Ca3(BO3)2 (calcium orthoborate) (R-3c, no. 167), nitrogen incorporated on the oxygen sublattice / r²SCAN with HSE06 band edges / zero-phonon line for electron capture in charge state 0: 3.95 eV / E_rel (e⁻ capture at q = 0): 1.16 eV / mean energy of the phonons coupled to electron capture by a center of charge 0: 84 meV / lower limit on the Huang–Rhys factor for electron capture by a center of charge 0: 13.8 / classical electron capture barrier for charge state 0: 1.68 eV / peak photon energy emitted if electron capture by the 0 charge state is radiative: 2.79 eV